DFT results

When the etch step *Zr + *OH + HBr(g) → *Zr-Br + H2O(g) (HBr turning OH into H2O) on hydroxylated monoclinic ZrO2(001), with 7.5 bridging OH per nm² (1.07 nm² cell) is calculated with r2SCAN+rVV10, the change in the cell's outward dipole (after the step, with any gaseous product gone, from the surface before the step) is -0.31 e Å. When the etch step (*C)3Si(OH) + HBr(g) → (*C)3SiBr + H2O(g) (HBr replacing OH) on 4H-SiC(0001) slab with one OH adsorbed on each top-layer Si atom (0.98 nm² cell) is calculated with r2SCAN+rVV10 (remark: on the hexagonally stacked one of this polytype's two terraces; the saddle covers only a later part of the step; the saddle may be that of another motion), the change in the cell's outward dipole (at the transition state, from the surface before the step) is -1.00 e Å. We ran r2SCAN+rVV10 on the reaction SiHCl(g) + H* → SiH2Cl* (insertion in a surface bond) at a surface Si atom on H-passivated Si(111) (1.15 nm² cell) and found that its change in the cell's outward dipole (at the transition state, from the surface before the step) is -0.19 e Å, its Hirshfeld charge of the reacting H atom (at the transition state) is -0.05 e and its change in the cell's outward dipole (with the products adsorbed, from the surface before the step) is -0.11 e Å. We ran r2SCAN+rVV10 on the etch step F2(g) → 2 F (each on 1 Ge) (F2 breaking its F-F bond) on adsorbate-free Ge(100)-p(2×2) with tilted Ge–Ge dimers (1.28 nm² cell) and found that its change in the cell's outward dipole (with the products adsorbed, from the surface before the step) is -0.41 e Å.